Computed values

* hydroxylated monoclinic HfO2(001), with 7.6 bridging OH per nm², Hf atom (in C4H13HfN2O; bonded to 2 N and O, and to 3 O of the surface) of the adsorbed product of the step O-Hf(NMe2)3* + H2O → O-Hf(NMe2)2(OH)* + HNMe2 (earlier: Hf(NMe2)4 binds at O-H and loses NMe2 as HNMe2), coverage 0.95 per nm²: HSE06 ΔSCF on r²SCAN+rVV10 geometries (remark: not checked against measurements; the product may have lower forms; less sure for a transition metal in a compound) change in hafnium 4f7/2 binding energy from Hf bound to 4 N in tetrakis(dimethylamino)hafnium gas 0.60 eV